Calculated properties

Q: What does LAK give for a Mn-for-Ni substitution (Mn_{Ni}) (site 2 of 5) in Ni₁₂Sn₃Sb (P4/mmm, No. 123) (8.33% Mn substitution)?
A: The density of states within about 0.4 eV of the Fermi energy is 0.589 states/eV per atom, the spin polarization ratio near the Fermi energy is -25.63 %, the total magnetization of the cell is 8.032 Bohr magnetons and the largest local magnetic moment (spin contribution) is 3.638 Bohr magnetons.